Computed values

Task: estimate the r2SCAN+U+rVV10 result for the (010) surface of Cs5FeO4 (space group P21/c) (ending in Cs over Cs and Cs, from the bulk band edges) (remark: The ionisation energy lies outside the usual range, so it may be wrong).
Answer: electron affinity -0.46 eV

Q: What does DFT (r2SCAN) give for a KSmF4(1 0 2) slab (space group Pnma) (terminated by F over KF, from the bulk band edges) (remark: 4f levels left out)?
A: The electron affinity is -0.31 eV.

Q: What does DFT (r2SCAN) give for the (010) surface of Sr2CdWO6 (space group P21/c) (ending in O over O, from the bulk band edges)?
A: The electron affinity is 2.88 eV.

Task: estimate the hybrid DFT (HSE06) result for a BaCu2Ge2O7(0 0 1) slab (space group Pnma) (terminated by 2 O over 2 Cu, from the bulk band edges).
Answer: electron affinity 2.91 eV